[DFT (r2SCAN)] Cr3Pd (No. 223): formation energy = 0.48 eV/atom
[r2SCAN+rVV10] HfRhGe (No. 62): volume = 16.2 Å³/atom
[GAM] Cu2HgSnS2Se2 (No. 5): volume = 25.1 Å³/atom
[optB88-vdW] SrCu2S2 (No. 139): hole mass (harmonic mean over directions) = 1.294 m_e, shear modulus (Hill average) = 29.00 GPa, Young's modulus (Hill average) = 76.96 GPa, elastic constant C11 = 141.7 GPa, elastic constant C12 = 28.40 GPa